Calculated properties

Within r2SCAN with spin–orbit coupling, tetragonal CsAuBr2Cl in I4/mmm, #139 is found to have a SOC-induced valence-band spin splitting of 0.00 meV, a valence-band spin-splitting strength α$_{v}$ of 0.00 eV Å, a conduction-band spin splitting of 0.00 meV and a spin-splitting parameter α of the conduction band of 0.00 eV Å.
SrRhAuGa$_{2}$ in P4/nmm, No. 129 was studied in r2SCAN, where its density of electronic states at ε$_{F}$ equals 0.43 per eV per atom.